Simulation summary

- IrInO4 (space group I41md): PBEsol bulk modulus B0 209 GPa
- RuPdAl₂ (space group P4/mmm): PBEsol bulk modulus B0 200 GPa
- Lu₂Ge₂O₇ (lutetium pyrogermanate) (space group C2/m): PBEsol bulk modulus B0 137 GPa
- CaMgPtGe2 (space group I-4m2): PET-OMat-S (machine-learned potential) bulk modulus B0 74 GPa
- CaLaLuZn (space group I4/mmm): PBEsol bulk modulus B0 34 GPa
- LaRuP (space group P4/nmm): PBEsol bulk modulus B0 55 GPa
- Y3LiAl3Ge2 (space group P-62m): PET-MAD-S 1.6 (machine-learned potential) bulk modulus B0 69 GPa
- Ta₆CN₂ (space group P3̄1m): PBEsol bulk modulus B0 297 GPa